First-principles data

[WC] Cu₃V [P6₃/mmc]: density of states within about 0.2 eV of the Fermi level = 0.916 states/eV per atom, largest spin moment on one atom = 1.692 μB